Simulation summary

formula & symmetry & system & theory & result \\
\hline
NaZr6C2 & R-3m & (0001) surface & r²SCAN & surface energy 0.3 J/m² \\
In8W7Se14S8 & P-6, No. 174 & - & HSE06 & calculated least direct gap 0.91 eV; calculated band gap with spin-orbit coupling 0.60 eV \\